Simulation summary

When the gas-phase dissociative ionization e⁻ + Hf(NH2)2(NMe2) → Hf(NH2)2 + NMe2⁺ + 2 e⁻ is calculated with ωB97M-V//ωB97X-D3(BJ) (remark: not checked against measurements; the spin-orbit correction may lower a closed shell slightly too much; a ground state's spin is unsure; the ion is taken intact, though it has a lower isomer), the reaction threshold energy from thermochemistry at 0 K is 12.52 eV.
We ran CCSD(T)//ωB97X-D3(BJ) on the SnH + I⁻ channel of DEA to gaseous SnHI (remark: not checked against measurements) and found that its reaction threshold energy from thermochemistry at 0 K is -0.32 eV.
We ran r²SCAN-D4//ωB97X-D3(BJ) on the gas-phase DEA pathway of ZrF3(NH2) with ZrF3⁻ as the ionic fragment and NH2 as the neutral fragment (remark: not checked against measurements) and found that its reaction threshold energy from thermochemistry at 0 K is 3.37 eV.
We ran B2GP-PLYP-D3(BJ)//ωB97X-D3(BJ) on the gas-phase dissociative electron attachment e⁻ + BH2Et → BHEt⁻ + H (remark: not checked against measurements; a ground state's spin is unsure) and found that its reaction threshold energy from thermochemistry at 0 K is 4.32 eV.
We ran r²SCAN-D4//ωB97X-D3(BJ) on the gas-phase dissociative ionization e⁻ + Mo(PhEt)(CO)3 → Mo(PhEt)(CO)2⁺ + CO + 2 e⁻ (PhEt: ethylbenzene) (remark: not checked against measurements) and found that its reaction threshold energy from thermochemistry at 0 K is 9.27 eV.
We ran B2GP-PLYP-D3(BJ)//ωB97X-D3(BJ) on the gas-phase dissociative electron attachment e⁻ + IrCp(CO)(NH3) → IrCp(NH3)⁻ (rearranged) + CO (remark: not checked against measurements; spin-contaminated) and found that its reaction threshold energy from thermochemistry at 0 K is 3.04 eV.
When the gas-phase DEA pathway of Mn(CO)2 with Mn(CO)⁻ as the ionic fragment and CO as the neutral fragment is calculated with r²SCAN-D4//ωB97X-D3(BJ) (remark: not checked against measurements), the reaction threshold energy from thermochemistry at 0 K is 1.12 eV.
We ran r²SCAN-D4//ωB97X-D3(BJ) on the gas-phase dissociative ionization e⁻ + H2NCH2CH2NH2 → NH2CH2CH2⁺ (rearranged) + NH2 + 2 e⁻ (parent molecule: ethylenediamine) and found that its reaction threshold energy from thermochemistry at 0 K is 8.65 eV.
We ran CCSD(T)//ωB97X-D3(BJ) on the gas-phase dissociative ionization e⁻ + SiHClBr2 → SiHClBr + Br⁺ + 2 e⁻ (remark: not checked against measurements) and found that its reaction threshold energy from thermochemistry at 0 K is 15.58 eV.
We ran ωB97M-V//ωB97X-D3(BJ) on dissociative electron attachment to gas-phase Zn(GeH3)Cl yielding Zn(GeH3)⁻ + Cl (remark: not checked against measurements) and found that its reaction threshold energy from thermochemistry at 0 K is 3.05 eV.
We ran B2GP-PLYP-D3(BJ)//ωB97X-D3(BJ) on dissociative electron attachment to gas-phase MgI(NH2) yielding Mg(NH2)⁻ + I (remark: not checked against measurements) and found that its reaction threshold energy from thermochemistry at 0 K is 2.53 eV.
When the gas-phase dissociative electron attachment e⁻ + Ga(SiH3)3 → Ga(SiH3)2⁻ + SiH3 is calculated with B2GP-PLYP-D3(BJ)//ωB97X-D3(BJ) (remark: not checked against measurements), the reaction threshold energy from thermochemistry at 0 K is 1.01 eV.
When the gas-phase dissociative electron attachment e⁻ + AlH2(OiPr) → AlH2 + OiPr⁻ is calculated with ωB97M-V//ωB97X-D3(BJ) (remark: not checked against measurements), the reaction threshold energy from thermochemistry at 0 K is 3.32 eV.
We ran r²SCAN-D4//ωB97X-D3(BJ) on dissociative electron ionisation of an isolated BiF5 molecule giving neutral BiF4, F⁺ and 2 outgoing electrons (remark: not checked against measurements) and found that its reaction threshold energy from thermochemistry at 0 K is 20.05 eV.
When the gas-phase ion-pair formation e⁻ + dmamp → CH2NMe2⁻ + Me2CO⁺ + e⁻ (parent molecule: 1-dimethylamino-2-methyl-2-propoxyl radical) is calculated with CCSD(T)//ωB97X-D3(BJ) (remark: not checked against measurements), the reaction threshold energy from thermochemistry at 0 K is 9.61 eV.
When electron-impact ion-pair formation from gas-phase BCl2(PH3) giving BCl(PH3)⁺ and Cl⁻ is calculated with ωB97M-V//ωB97X-D3(BJ) (remark: not checked against measurements), the reaction threshold energy from thermochemistry at 0 K is 7.72 eV.
We ran r²SCAN-D4//ωB97X-D3(BJ) on the gas-phase dissociative ionization e⁻ + SeHMe → SeMe + H⁺ + 2 e⁻ (remark: not checked against measurements) and found that its reaction threshold energy from thermochemistry at 0 K is 16.73 eV.
When the gas-phase dissociative electron attachment e⁻ + Ru(NMe2)2 → Ru(NMe2)⁻ + NMe2 is calculated with PBE0-D3(BJ)//ωB97X-D3(BJ) (remark: not checked against measurements), the reaction threshold energy from thermochemistry at 0 K is 2.20 eV.
When the gas-phase dissociative electron attachment e⁻ + GaMe2Cl → GaMe2⁻ + Cl is calculated with PBE0-D3(BJ)//ωB97X-D3(BJ) (remark: not checked against measurements), the reaction threshold energy from thermochemistry at 0 K is 3.78 eV.
When dissociative electron attachment to gas-phase CuCl(NH3) yielding Cu(NH3)⁻ + Cl is calculated with r²SCAN-D4//ωB97X-D3(BJ) (remark: not checked against measurements), the reaction threshold energy from thermochemistry at 0 K is 4.69 eV.
When the gas-phase dissociative electron attachment e⁻ + Ti(NMe2)2(OH) → Ti(NMe2)(OH) + NMe2⁻ is calculated with ωB97M-V//ωB97X-D3(BJ) (remark: not checked against measurements), the reaction threshold energy from thermochemistry at 0 K is 3.05 eV.
When the gas-phase dissociative ionization e⁻ + SnCl3(NHtBu) → SnCl2(NHtBu)⁺ + Cl + 2 e⁻ is calculated with r²SCAN-D4//ωB97X-D3(BJ) (remark: not checked against measurements), the reaction threshold energy from thermochemistry at 0 K is 11.22 eV.
When the gas-phase dissociative electron attachment e⁻ + Si(vinyl)F3 → Si(vinyl)F2⁻ + F is calculated with CCSD(T)//ωB97X-D3(BJ) (remark: not checked against measurements), the reaction threshold energy from thermochemistry at 0 K is 5.29 eV.
We ran ωB97M-V//ωB97X-D3(BJ) on the gas-phase dissociative ionization e⁻ + GaMe2(NHtBu) → GaMe(NHtBu)⁺ + CH3 + 2 e⁻ (remark: not checked against measurements) and found that its reaction threshold energy from thermochemistry at 0 K is 9.08 eV.